DFT results

crystal  case  functional  remark  result
amorphous HfO2 with 6.7 OH/nm²  reaction Hf(NMe2)4 → HfC8H24N4(H)* (in which the surface's O-H bond parts, with what it took from the surface in brackets; Hf(NMe2)4 = tetrakis(dimethylamido)hafnium) at a full inhibitor layer of ethanol (bound by EtOH + OH* → C2H5O* + H2O; 5.9 per nm²), less one molecule per cell,, 1.19 nm² cell  r2SCAN+rVV10  not checked against measurements; one patch of a glass that a learned potential made  ΔETS (vs. separated reactants) -0.18 eV; Ea from the adsorbed state 0.66 eV; transition-state destabilization by the inhibitor (positive if raised), inhibited minus uninhibited surface at their respective best sites 2.27 eV
Hf2Si2O5N2 in the amorphous state  reaction Hf-O + H2O → Hf-OH + H-O of one molecule with one Hf-O bond, at one 2.11 Å bond picked as typical, with the attacked Hf bonded to 4 O and 2 N, and the leaving O to 1 Si and 2 Hf at angles of 97° and 100° to the bond  PBE0-D3(BJ) on r2SCAN+rVV10 geometries  barely checked against measurements; a learned potential made the glass; other bonds change too; probably about 0.2 eV too low, to judge by coupled cluster on molecules; the search is unsure in glasses with a metal; the attacked bond doesn't fully break; a higher saddle may lie on the way  energy of the activated complex relative to the free gas and the bare glass 1.21 eV